DFT results

chalcopyrite copper gallium sulfide, metal: Li
functional: DFT-r2SCAN
reduction potential vs. Li: 1.92 V
Li capacity of the first reduction step: 136 mAh/g

lithium fluoride, metal: Li
functional: DFT-r2SCAN
reduction potential vs. Li: 0.00 V
Li capacity of the first reduction step: 0 mAh/g
upper limit of the electrochemical stability window vs. Li: 6.34 V
theoretical Li capacity of the first oxidation plateau: 1033 mAh/g

LiCu2AuF8 (#2), metal: Li
functional: DFT-r2SCAN
reduction potential vs. Li: 4.62 V
Li capacity of the first reduction step: 166 mAh/g
upper limit of the electrochemical stability window vs. Li: 5.53 V
theoretical Li capacity of the first oxidation plateau: 33 mAh/g

LiW2BO8 (#7), metal: Li
functional: DFT-r2SCAN
reduction potential vs. Li: 2.61 V
Li capacity of the first reduction step: 31 mAh/g
upper limit of the electrochemical stability window vs. Li: 3.88 V
theoretical Li capacity of the first oxidation plateau: 31 mAh/g

marcasite lithium superoxide (#58), metal: Li, start: crystal
functional: r²SCAN+rVV10
reduction potential vs. Li: 3.15 V
Li capacity of the first reduction step: 688 mAh/g
upper limit of the electrochemical stability window vs. Li: 3.11 V
theoretical Li capacity of the first oxidation plateau: 688 mAh/g

lithium metagermanate (#36)
functional: DFT-r2SCAN
remark: the crystal is unstable
reduction potential vs. Li: 1.73 V

Li2TiO3 (C2/c)
functional: DFT-r2SCAN
remark: the crystal is unstable
reduction potential vs. Li: 0.43 V
span of the voltage stability range referenced to Li: 3.18 V

Ra2GaF7 (#12), metal: Li
functional: r²SCAN+rVV10
reduction potential vs. Li: 2.50 V
Li capacity of the first reduction step: 61 mAh/g